Simulation summary

amorphous oxide with a metal composition of In:Ga:Zn = 1:3:2, O atom (neighbours Zn at 1.86 Å (which has 2 O), Ga at 1.87 Å (5 O), Zn at 1.97 Å (4 O); 1.79 Å from the defect) at an O vacancy with one H 3.9 Å away (charge 0; as H on metal; the missing O was bonded to 2 Ga and 1 Zn; the metals nearest to the vacant site are Zn at 1.4 Å, Ga at 1.9 Å, Ga at 2.3 Å, Zn at 3.1 Å and Zn at 3.7 Å); LAK on r2SCAN geometries (remark: not checked against measurements; a learned potential made the glass; this form is never the stable one in HSE06); isotropic ¹⁷O hyperfine coupling -38.2 MHz; principal ¹⁷O hyperfine value (smallest in size) -25.1 MHz; principal ¹⁷O hyperfine value (middle in size) -25.3 MHz; principal ¹⁷O hyperfine value (largest in size) -64.3 MHz
non-crystalline Ga-Zn oxide of metal composition Ga:Zn = 5:1, O atom (neighbours Ga at 1.81 Å (which has 4 O), Ga at 1.85 Å (5 O), Zn at 1.95 Å (4 O); 3.09 Å from the defect) at an O vacancy holding one H (charge 0; as H on metal; the missing O was bonded to 2 Ga and 2 Zn; nearest metals Zn at 1.8 Å, Ga at 1.9 Å, Ga at 2.0 Å, Zn at 2.2 Å and Ga at 3.3 Å); LAK on r2SCAN geometries (remark: not checked against measurements; a learned potential made the glass; it may ionize in a larger cell; this form is never the stable one in HSE06); isotropic ¹⁷O hyperfine coupling -67.4 MHz; principal ¹⁷O hyperfine value (smallest in size) -56.8 MHz; principal ¹⁷O hyperfine value (middle in size) -57.3 MHz; principal ¹⁷O hyperfine value (largest in size) -88.2 MHz
non-crystalline Ga-Zn oxide of metal composition Ga:Zn = 1:1, O atom (neighbours Ga at 1.84 Å (which has 4 O), Ga at 1.85 Å (3 O), Ga at 1.89 Å (5 O); 3.17 Å from the defect) at an O vacancy holding one H (charge 0; as H on metal; the missing O was bonded to 2 Ga and 1 Zn; nearest metals Ga at 1.7 Å, Ga at 1.9 Å, Zn at 2.3 Å, Zn at 3.0 Å and Zn at 3.3 Å); HSE06 on r2SCAN geometries (remark: not checked against measurements; a learned potential made the glass; it may ionize in a larger cell; this form is never the stable one in HSE06); isotropic ¹⁷O hyperfine coupling -102 MHz; principal ¹⁷O hyperfine value (smallest in size) -93.0 MHz; principal ¹⁷O hyperfine value (middle in size) -94.0 MHz; principal ¹⁷O hyperfine value (largest in size) -119 MHz
amorphous oxide with a metal composition of In:Ga:Zn = 4:1:1, O atom (neighbours Ga at 1.81 Å (which has 3 O), In at 2.12 Å (6 O), In at 2.25 Å (5 O); 3.59 Å from the defect) at an O vacancy (charge +1; the missing O was bonded to 2 In, 1 Ga and 1 Zn; nearest metals Zn at 1.9 Å, Ga at 2.0 Å, In at 2.5 Å, In at 2.7 Å and Ga at 3.2 Å); r²SCAN (remark: not checked against measurements; a learned potential made the glass; the structure isn't a minimum in HSE06; this form is never the stable one in HSE06); isotropic ¹⁷O hyperfine coupling -29.6 MHz; principal ¹⁷O hyperfine value (smallest in size) -14.0 MHz; principal ¹⁷O hyperfine value (middle in size) -14.6 MHz; principal ¹⁷O hyperfine value (largest in size) -60.3 MHz
non-crystalline Ga-Zn oxide of metal composition Ga:Zn = 1:2, O atom (neighbours Zn at 1.92 Å (which has 3 O), Zn at 1.93 Å (4 O), Zn at 1.95 Å (4 O), Zn at 2.08 Å (5 O); 3.52 Å from the defect) at an O vacancy holding one H (charge 0; as H on metal; the missing O was bonded to 1 Ga and 3 Zn; nearest metals Zn at 1.7 Å, Zn at 2.0 Å, Zn at 2.1 Å, Ga at 2.2 Å and Zn at 3.3 Å); r²SCAN (remark: not checked against measurements; a learned potential made the glass; this form is never the stable one in HSE06); isotropic ¹⁷O hyperfine coupling -50.3 MHz; principal ¹⁷O hyperfine value (smallest in size) -40.7 MHz; principal ¹⁷O hyperfine value (middle in size) -40.9 MHz; principal ¹⁷O hyperfine value (largest in size) -69.2 MHz
amorphous In-Ga-Zn oxide (In:Ga:Zn = 2:3:1), O atom (neighbours Ga at 1.87 Å (which has 4 O), In at 2.10 Å (4 O), In at 2.25 Å (6 O); 3.1 Å from the defect) at an O vacancy with one H 3.3 Å away (charge 0; as H on metal; the missing O was bonded to 2 In, 1 Ga and 1 Zn; the metals nearest to the vacant site are In at 1.9 Å, In at 2.0 Å, In at 2.6 Å, In at 2.8 Å and Ga at 3.4 Å); HSE06 on r2SCAN geometries (remark: not checked against measurements; a learned potential made the glass; this form is never the stable one in HSE06); isotropic ¹⁷O hyperfine coupling -75.0 MHz; principal ¹⁷O hyperfine value (smallest in size) -58.0 MHz; principal ¹⁷O hyperfine value (middle in size) -58.0 MHz; principal ¹⁷O hyperfine value (largest in size) -107 MHz
amorphous oxide with a metal composition of In:Ga:Zn = 10:1:1, O atom (neighbours In at 2.16 Å (which has 5 O), In at 2.30 Å (6 O), In at 2.30 Å (4 O), In at 2.40 Å (5 O), In at 2.48 Å (5 O); 2.68 Å from the defect) at an O vacancy holding one H (charge 0; as H on metal; the missing O was bonded to 2 In and 1 Ga; nearest metals Ga at 2.1 Å, In at 2.4 Å, In at 2.8 Å, In at 3.2 Å and In at 3.5 Å); LAK on r2SCAN geometries (remark: not checked against measurements; a learned potential made the glass; it may ionize in a larger cell; this form is never the stable one in HSE06); isotropic ¹⁷O hyperfine coupling -54.2 MHz; principal ¹⁷O hyperfine value (smallest in size) -45.7 MHz; principal ¹⁷O hyperfine value (middle in size) -46.1 MHz; principal ¹⁷O hyperfine value (largest in size) -70.8 MHz